[LAK on r2SCAN geometries] amorphous InGaZnO4 of low density (5.53 g/cm³), O atom (bonded to 2 Ga and 1 Zn; 3.72 Å from the defect) at an O vacancy holding two H (charge +2; as one H on metal and a hydroxyl; the missing O was bonded to 2 In and 1 Zn; nearest metals In at 2.1 Å, In at 2.1 Å, Zn at 2.6 Å, Zn at 3.6 Å and Zn at 3.6 Å) (remark: such values missed their lab check; a learned potential made the glass): C_Q(¹⁷O) = 4.78 MHz